{"compound": "ordered Sr0.5Ca0.5PdO3", "space_group": "Amm2", "method": "HSE", "remark": "doubtful: it includes the strain energy of another functional's geometry", "mixing energy relative to CaPdO3 and SrPdO3 in the Cmcm structure [meV/atom]": 6.833}